Simulation summary

When SiHOH adsorbed on the Mo (321) facet is calculated with optB88-vdW//rev-vdW-DF2 (remark: the same calculation in rev-vdW-DF2 missed its lab check; some starts fell apart, so it may be short-lived), the formation energy E_f with respect to gaseous H₂O, SiH₄ and H₂ is -2.78 eV.
We ran RPBE//rev-vdW-DF2 on CHCHCH(O)CHCCC adsorbed on the Ru (101̄1) facet (remark: the same calculation in rev-vdW-DF2 missed its lab check) and found that its formation energy E_f with respect to gaseous CH₄, H₂O and H₂ is 10.00 eV.
When fluorine substituting for oxygen in amorphous InGaZnO₄ (at an O site with original In–O bond lengths of 2.05, 2.06 and 2.12 Å, EF at the CBM, referenced to ½F₂ and ½O₂) is calculated with HISS (remark: a learned potential made the glass; not checked against measurements; one site in one model; includes a lasting rearrangement of the glass), the defect formation energy E^f[X^q] for q = -1 is 1.54 eV.